Relaxed structures from a DFT study of one Li atom on free-standing monolayer h-BN with a single B vacancy, at 4% biaxial tension

They can include metastable forms and reference structures, such as a clean host or a free molecule. Learned potentials proposed many of the starting structures, and made any amorphous part.

A slab (B35LiN36), relaxed in r2SCAN+rVV10:
72
Lattice="15.5963 0 0 -7.7981 13.5068 0 0 0 14" pbc="T T F"
B 5.222 0.002 6.413
B 7.797 0.002 6.409
B 10.372 0.002 6.413
N 2.612 1.509 6.413
N 5.207 1.504 6.41
N 7.797 1.502 6.409
N 10.386 1.504 6.41
N 12.981 1.51 6.413
B -1.321 2.295 6.437
B 1.317 2.295 6.437
B 3.906 2.256 6.407
B 6.501 2.254 6.409
B 9.093 2.254 6.409
B 11.688 2.256 6.407
N -1.317 3.796 6.418
N 1.314 3.796 6.418
N 3.905 3.759 6.41
N 6.5 3.754 6.409
N 9.094 3.754 6.409
N 11.689 3.759 6.41
B -0.001 4.527 6.416
B 2.612 4.523 6.412
B 5.202 4.504 6.409
B 7.797 4.502 6.408
B 10.392 4.504 6.409
B 12.982 4.523 6.413
N -2.605 6.015 6.41
N -0.001 6.019 6.408
N 2.602 6.015 6.409
N 5.199 6.003 6.41
N 7.797 6 6.409
N 10.395 6.003 6.41
B 6.498 6.749 6.409
B 9.096 6.749 6.409
B -1.303 6.761 6.408
B 1.3 6.761 6.408
B 3.899 6.753 6.409
B 11.695 6.753 6.409
N -3.892 8.245 6.41
N 3.89 8.245 6.41
N 6.494 8.244 6.41
N 9.099 8.244 6.411
N -1.299 8.256 6.41
N 1.296 8.256 6.409
B -2.595 9 6.409
B -0.001 9.005 6.409
B 2.593 9 6.408
B 5.187 8.983 6.413
B 7.797 8.995 6.407
B 10.407 8.983 6.413
N -5.17 10.47 6.419
N -2.587 10.498 6.409
N -0.001 10.503 6.409
N 2.585 10.498 6.409
N 5.167 10.47 6.419
N 7.797 10.489 6.413
B -6.472 11.217 6.437
B -3.879 11.243 6.417
B 3.876 11.243 6.416
B 6.469 11.218 6.436
B -1.294 11.253 6.409
B 1.291 11.254 6.408
N -3.854 12.748 6.419
N 3.852 12.748 6.419
N -1.289 12.754 6.41
N 1.286 12.754 6.41
B -5.152 13.502 6.437
B 5.15 13.502 6.436
N -0.002 1.71 6.576
N -6.318 12.651 6.577
N 6.316 12.652 6.575
Li 7.793 13.505 7.593
